## NaIrSe2 (space group P-3m1)
r2SCAN meta-GGA results
electron effective mass: 0.32 m₀

## trigonal Sc2GeSb2Te7 (space group P-3m1)
rVV10 results
electron effective mass: 0.62 m₀

## rhombohedral Mg5Cd2O7 (space group R3m)
vdW-DF-cx results
electron effective mass: 0.32 m₀

## tetragonal NaK3O2 (space group P-4m2)
MGGAC results
electron effective mass: 0.42 m₀

## trigonal AgScS2 (space group P3m1)
HLE17 results
electron effective mass: 1.26 m₀

## monoclinic Sr4Te2Br3Cl (space group Cm)
rVV10 results
remark: doubtful
electron effective mass: 0.49 m₀

## tetragonal Zn4MgTe5 (space group I-4m2)
DFT (PBEsol) results
electron effective mass: 0.10 m₀

## rhombohedral YLiSe2 (space group R3m)
TPSS results
electron effective mass: 0.64 m₀

## Ag2CdGeSe3S (space group Cm)
r2SCAN meta-GGA results
electron effective mass: 0.08 m₀

## orthorhombic Sn2Mg2SSe3 (space group Pmm2)
MN15-L results
electron effective mass: 0.27 m₀

## tetragonal KRb2CsH4 (space group P4/mmm)
r2SCAN meta-GGA results
electron effective mass: 0.53 m₀

## Ca2CdI6 (space group C2/m)
r²SCAN+D3(BJ) results
remark: doubtful
electron effective mass: 0.41 m₀

## Na2TeBr3Cl3 (space group Cm)
r2SCAN meta-GGA results
electron effective mass: 1.15 m₀

## AlGaAsSb (space group Cc)
TASK results
electron effective mass: 0.19 m₀

## monoclinic Zn2CdMgS4 (space group Cm)
r²SCAN+D4 results
electron effective mass: 0.21 m₀

## monoclinic VZnAgS2O2 (space group C2)
TASK results
electron effective mass: 1.26 m₀